Computed values

formula & space group & case & method & remark & result \\
\hline
tetragonal Al$_2$Ir$_2$Mn$_2$TaV & P$\bar{4}$m2 & $\mathrm{Ir_{V}}^{0}$ defect, 32-atom cell & r²SCAN & - & density of states within about 0.4 eV of the Fermi level 0.222 states/eV per atom \\
rhombohedral Bi & R-3m & - & LDA & doubtful & density of states within about 0.4 eV of the Fermi level 0.201 states/eV per atom \\
monoclinic C$_3$N$_2$Ti$_8$ (110) surface & C2/m & 10.2 Å film & LDA & doubtful: it includes the strain energy of another functional's geometry & surface energy 2.79 J/m² \\
tetragonal Bi$_4$La$_2$Rh & P$\bar{4}$m2 & $\mathrm{Si_{Bi}}$ defect (site 2 of 3), 1 in 16 & GGA-PBEsol & - & substitution energy 1.27 eV \\
monoclinic As$_4$Fe (001) surface & C2/m & 9.3 Å film & GGA-PBEsol & - & surface energy 1.26 J/m² \\
orthorhombic AgLaSeSrTe$_2$ & Cmcm & - & vdW-DF-cx & - & calculated widest gap near the Fermi level 1.090 eV; calculated gap between filled and empty levels 1.090 eV \\
trigonal GaIn$_2$La$_3$ (10$\bar{1}$0) surface & P$\bar{3}$m1 & 9.4 Å film & r²SCAN+SOC & doubtful: it includes the strain energy of another functional's geometry & surface energy 0.89 J/m² \\
cubic Ag$_4$O$_4$STe & P2$_1$3 & $\mathrm{Fe_{Ag}}$ defect (6-fold site), 1 in 16 & GGA-PBEsol & - & lattice constant a 8.654 Å; mean distance from the doped site to its nearest neighbour 2.010 Å; change in volume per atom 0.275 % \\
Cs2LiPO4 & Cmc21 & neutral H interstitial, 32-atom cell & MS-B86bl & - & net spin moment of the cell 1 μB \\
monoclinic CaRb$_2$S$_4$Zn$_2$ (010) surface & C2/m & 5.9 Å film & r²SCAN & - & calculated smallest direct gap 1.297 eV \\
tetragonal BiSb$_5$Sr$_8$ & I$\bar{4}$ & $\mathrm{Sb_{Sr}}^{0}$ defect (site 1 of 2), 28-atom cell, from the pure elements & HSE & doubtful: it includes the strain energy of another functional's geometry & formation energy 1.69 eV \\
tetragonal Au$_2$CuIn (100) surface & I4/mmm & 6.3 Å film & GGA-PBEsol & - & work function 4.58 eV \\
monoclinic In$_2$Te$_5$ (diindium pentatelluride) & C2/m & - & LDA & - & calculated band gap 0.58 eV \\
tetragonal Ag$_2$La$_3$Zn (101) surface & P4/mmm & 10.6 Å film & r²SCAN+SOC & - & surface energy 1.06 J/m² \\
tetragonal La$_6$O$_2$Sn$_3$ (101) surface & I4/mmm & 9.5 Å film & BEEF-vdW & - & work function 2.55 eV \\
tetragonal GeSi$_4$ & I$\bar{4}$m2 & $\mathrm{V_{Si}}^{0}$ defect (site 2 of 5), 50-atom cell & GGA-PBEsol & doubtful & net spin moment of the cell 0.226 μB; largest spin moment on one atom 0.013 μB \\